r2SCAN meta-GGA gives an O vacancy near the HfSiO4-on-Si(001) interface after F addition to the defect (0.4 Å into the amorphous HfSiO4 from interface 1, the upper (001) face of Si against HfSiO4) (remark: one site in one model; not checked against measurements) a defect passivation energy with chemical potentials set by F2 molecules (Fermi energy at Si midgap, negative if exothermic) of -4.56 eV and an E(products) − E(reactants) for passivation by HF yielding 1/2 H2, with εF at silicon midgap of -1.75 eV.
r2SCAN meta-GGA predicts that a near-interface O vacancy plus F at the 4H-SiC(11-20)/SiO2 interface (0.6 Å into the amorphous SiO2 from interface 1) (remark: one site in one model; not checked against measurements) has a ΔE_rxn of passivation by atom exchange with molecular F2 (< 0 if exothermic, mid-gap Fermi level in 4H-SiC) of -3.85 eV and a defect passivation reaction energy from HF evolving 1/2 H2, exothermic negative, EF at midgap of 4H-SiC of -1.03 eV.
HISS gives a V_O–F complex near the interface of Al2O3 with As-terminated In0.5Ga0.5As(001) (5.2 Å into the amorphous Al2O3 from interface 1, the upper As-terminated (001) face of In0.5Ga0.5As against Al2O3) (remark: one site in one model; a lower structure may be missing; not checked against measurements) a reaction energy ΔE of passivation by atom exchange with F2 molecules, for a Fermi level in the middle of the In0.5Ga0.5As band gap (ΔE < 0 if exothermic) of -5.60 eV and a ΔEr of passivation by HF releasing 1/2 H2 (ΔEr < 0 exothermic), EF = midgap of In0.5Ga0.5As of -2.56 eV.
HSE06 hybrid DFT predicts that an N dangling bond (backed by two Al and one Ga) with added F near the interface of SiO2 on the polar faces of Al0.25Ga0.75N (1.0 Å into the Al0.25Ga0.75N from interface 2, the N face, (000-1), of Al0.25Ga0.75N against SiO2) (remark: one site in one model; the site was built around H, so may be tight; a lower structure may be missing; not checked against measurements) has a reaction energy ΔE of passivation by atom exchange with F2 molecules, for a Fermi level in the middle of the Al0.25Ga0.75N band gap (ΔE < 0 if exothermic) of -1.01 eV and a ΔEr of passivation by HF releasing 1/2 H2 (ΔEr < 0 exothermic), EF = midgap of Al0.25Ga0.75N of 1.89 eV.
HSE06 hybrid DFT gives F at a regular Si–Si bond near the interface of SiO2 on Si0.5Ge0.5(001) held at the Si lattice constant by strain (1.6 Å into the Si0.5Ge0.5 from interface 1) (remark: one site in one model; not checked against measurements) a reaction energy ΔE of passivation by atom exchange with F2 molecules, for a Fermi level in the middle of the Si0.5Ge0.5 band gap (ΔE < 0 if exothermic) of -2.85 eV and a ΔEr of passivation by HF releasing 1/2 H2 (ΔEr < 0 exothermic), EF = midgap of Si0.5Ge0.5 of 0.06 eV.
HSE06 hybrid DFT predicts that near-interfacial V_O defect with one F atom added, a-Al2O3 on a-SiO2 (1.7 Å into the amorphous SiO2 from interface 1) (remark: one site in one model; not checked against measurements) has a passivation reaction energy referenced to F2 molecules, with the Fermi level at mid-gap of amorphous Al2O3 (negative = exothermic) of -5.60 eV and an E_reaction (passivation by HF, −1/2 H2) at EF = E_midgap of a-Al2O3, negative for exothermic of -2.69 eV.
r2SCAN meta-GGA gives Ge_3≡Ge• + F near the interface of GeO2 on Ge(001), with the GeO2 nitrided (0.9 Å into the Ge from interface 2) (remark: one site in one model; the site was built around H, so may be tight; a lower structure may be missing; not checked against measurements) a defect passivation energy with chemical potentials set by F2 molecules (Fermi energy at Ge midgap, negative if exothermic) of -3.38 eV and an E(products) − E(reactants) for passivation by HF yielding 1/2 H2, with εF at germanium midgap of -0.56 eV.
HISS predicts that a nitrogen dangling bond with three Ga neighbours plus an added F atom, near the interface of SiO2 grown on the polar faces of GaN (1.1 Å into the GaN from interface 2, the N face, (000-1), of GaN against SiO2) (remark: one site in one model; the site was built around H, so may be tight; a lower structure may be missing; the passivant doesn't stay bonded at the defect; the defect moves or rebonds away from this site; not checked against measurements) has a reaction energy ΔE of passivation by atom exchange with F2 molecules, for a Fermi level in the middle of the GaN band gap (ΔE < 0 if exothermic) of -1.18 eV and a ΔEr of passivation by HF releasing 1/2 H2 (ΔEr < 0 exothermic), EF = midgap of GaN of 1.86 eV.
HSE06 hybrid DFT gives a regular Si-Si bond with 2 added F atoms near the Si4O5N2/Si(001) interface (0.1 Å into the amorphous Si4O5N2 from interface 2) (remark: one site in one model; a lower state of another sort isn't counted; not checked against measurements) a defect passivation energy with chemical potentials set by F2 molecules (Fermi energy at Si midgap, negative if exothermic) of -6.83 eV and a passivation reaction energy (negative if exothermic) from 2 HF, releasing H2 (Fermi level at mid-gap of Si) of -1.02 eV.
r2SCAN meta-GGA gives a near-interface Ga dangling bond (three N neighbours) with an extra F, Si3N4 on GaN(1-100) (0.6 Å into the GaN from interface 1) (remark: one site in one model; the site was built around H, so may be tight; a lower structure may be missing; the passivant also bonds to other atoms; not checked against measurements) a reaction energy ΔE of passivation by atom exchange with F2 molecules, for a Fermi level in the middle of the GaN band gap (ΔE < 0 if exothermic) of -3.11 eV and a ΔEr of passivation by HF releasing 1/2 H2 (ΔEr < 0 exothermic), EF = midgap of GaN of -0.29 eV.